First-principles data

Ge3Si5 (space group P-4m2), +3.6% biaxial strain in the (110) plane, other dimensions held by GFN1-xTB (tight binding) → calculated minimum direct band gap 0.490 eV
cubic Na3TeF (space group Pm-3m, No. 221), at 6 GPa by AM05 → calculated minimum direct band gap 3.183 eV
trigonal carborundum (space group P3m1, No. 156) by QSGW → calculated minimum direct band gap 4.272 eV [observed: SiC (3C, F-43m): smallest direct gap 5.8 eV (X5v-X1c critical point transition, assigned with band calculation, reflectivity)]
triclinic InAu2AsSe4 (space group P1, No. 1) by sX-LDA → calculated minimum direct band gap 1.330 eV
KNa2P (space group Pmmn), +1.5% biaxial strain in the (001) plane by hybrid DFT (HSE06) → calculated minimum direct band gap 0.875 eV, ΔE vs. the undeformed cell 1.302 meV/atom, average in-plane normal stress (+ tensile, − compressive) 0.492 GPa
monoclinic Sc2AlN3 (space group C2/m, No. 12), +2.25% shear strain between [010] and [100] by LMBJ → calculated minimum direct band gap 2.224 eV
monoclinic BiSbSTe2 (space group Cm, No. 8) by rVV10 → calculated minimum direct band gap 0.254 eV
rhombohedral aluminum(III) oxide (space group R3m, No. 160) by M06-SX → calculated minimum direct band gap 6.632 eV [observed: Al2O3 (α (sapphire), R-3c): band gap 8.8 eV]
rhombohedral AuGaO2 (space group R-3m, No. 166) by r2SCAN-L (remark: doubtful: the gap is so narrow that the bands may be crossed or inverted) → calculated minimum direct band gap 1.710 eV
trigonal HfTi2SSe5 (space group P3m1, No. 156), on the lattice of HfSn2SSe5 by DFT-PBEsol (remark: doubtful: the gap is so narrow that the bands may be crossed or inverted) → calculated minimum direct band gap 0.218 eV
Ag3NbS3Se (space group R3m) by hybrid DFT (HSE06) → calculated minimum direct band gap 2.907 eV, hole effective mass mh* harmonically averaged over directions 0.739 m0
orthorhombic TaNbV2O10 (space group Amm2, No. 38) by DFT (r2SCAN) → calculated minimum direct band gap 1.958 eV
orthorhombic magnesium orthostannate (space group Pbam, No. 55), on the lattice of Cd2SnO4 by hybrid DFT (HSE06) → calculated minimum direct band gap 3.702 eV
Ag2HfI6 (space group R-3), on the lattice of Na2HfI6 by rVV10 → calculated minimum direct band gap 1.409 eV
Mg2ZnO3 (space group C2/m) by vdW-DF-cx → calculated minimum direct band gap 3.535 eV
Na3TeH (space group Pm-3m) by hybrid DFT (HSE06) → calculated minimum direct band gap 3.739 eV